Calculated properties

Compound & Symmetry & System & Functional & Remark & γ_surf [J/m2] & experiment \\
\hline
SrCdAlSi2 & P3m1 & (11-20) surface, 8.6 Å film & PET-OMat-S (machine-learned potential) & - & 0.63 & - \\
Ir2Co & C2/c & (001) slab, slab thickness = 6.5 Å & SevenNet-0 (machine-learned potential) & - & 2.48 & - \\
face-centered cubic metallic silver & - & (111) slab, slab thickness = 4.8 Å & DFT-PBE & - & 0.73 & Ag (Fm-3m): mean surface energy = 1.14 J/m² (crystal-vapor) \\
AlCu3 & Pmmn & (100) slab, slab thickness = 4.2 Å & PBEsol+D3(BJ) & doubtful: it includes the strain energy of another functional's geometry & 2.24 & - \\
SnHgTi2 & Pmmm & (110) slab, slab thickness = 7.3 Å & DFT-PBEsol & - & 1.27 & - \\
OsSbSe & P21/c & (100) slab, slab thickness = 11.7 Å & PET-OMAD-S (machine-learned potential) & - & 1.22 & - \\
NbTiO4 & I-4m2 & (100) slab, slab thickness = 5.9 Å & WC & doubtful: it includes the strain energy of another functional's geometry & 0.81 & - \\
CrF2 & P21/c & (001) surface, 7.1 Å film & DFT-r2SCAN & doubtful: it includes the strain energy of another functional's geometry & 1.04 & - \\
ordered Sc0.25In0.5Al0.25N & Cm & (010) slab, slab thickness = 6.8 Å & r2SCAN+SOC & doubtful: it includes the strain energy of another functional's geometry & 1.59 & - \\
galena (lead monosulfide) & - & (001) slab, slab thickness = 14.7 Å & DFT-r2SCAN & doubtful: it includes the strain energy of another functional's geometry & 0.24 & - \\
β-gallium mononitride & - & (110) slab, slab thickness = 6.4 Å & MACE-MPA-0 (machine-learned potential) & - & 1.52 & - \\
cuprite-type disilver oxide & - & (111) slab, slab thickness = 10.7 Å & DFT (LDA) & - & 0.74 & - \\
AlGa2N3 & Immm & (010) slab, slab thickness = 8.3 Å & LAK & doubtful: it includes the strain energy of another functional's geometry & 1.02 & - \\
V & Im-3m & (110) surface, 8.4 Å film & vdW-DF-C09 & - & 3.01 & V (bcc, Im-3m): mean surface energy = 2.5 J/m² \\
ordered PbS0.5Se0.25Te0.25 & R3m & (11-20) slab, slab thickness = 4.4 Å & DFT-r2SCAN & doubtful: it includes the strain energy of another functional's geometry & 0.21 & - \\
Li2KPS4 & I-42m & (100) slab, slab thickness = 9.8 Å & DFT-PBEsol & doubtful: it includes the strain energy of another functional's geometry & 0.36 & - \\
Mn2LaSi2 & I4/mmm & (101) slab, slab thickness = 7.4 Å & DFT (LDA) & doubtful: it includes the strain energy of another functional's geometry & 1.89 & - \\
CoMoSi & F-43m & (110) slab, slab thickness = 3.9 Å & DFT-PBE & - & 2.09 & - \\
ordered Sb2Se1.5Te1.5 & C2/m & (010) slab, slab thickness = 6.2 Å & WC & doubtful: it includes the strain energy of another functional's geometry & 0.57 & - \\
InMo3Te3 & P63/m & (0001) slab, slab thickness = 4.6 Å & DFT-PBE & - & 0.75 & - \\
VGaSb & P3112 & (0001) surface, 6.9 Å film & DFT-PBEsol & doubtful & 1.22 & - \\
SnHfO4 & Cmmm & (010) slab, slab thickness = 3.4 Å & DFT-PBE & doubtful: it includes the strain energy of another functional's geometry & 1.98 & - \\
Pb3Ba & R-3m & (0001) slab, slab thickness = 22.9 Å & PET-OMAD-S (machine-learned potential) & - & 0.31 & - \\
CsSbF6 & R-3 & (11-20) surface, 12.2 Å film & DFT-PBE & - & 0.07 & - \\